Computed values

Compound, Space group, Functional, Calculated band gap [eV], lab value
Al₃YN₄, I4̄2m, DFT-LDA, 2.42, -
Bi₂LaO₄Br, P4/mmm, HSE, 2.08, -
MoNb₂Ta₄, Cmmm, r²SCAN, 0.00, -
CaCl2, P42/mnm, HSE, 6.87, "CaCl2 (Pnnm): band gap = 10.5 eV (single crystal, XPS and quantum yield)"